Computed values

V2RuIr (space group P21/m), Ir-193 Moessbauer spectrometry by DFT-r2SCAN → isomer shift against Ir metal (Ir) 1.38 mm/s
Ni2IrS4 (space group Imma), Ir-193 Moessbauer spectrometry by DFT-r2SCAN → isomer shift against Ir metal (Ir) -0.37 mm/s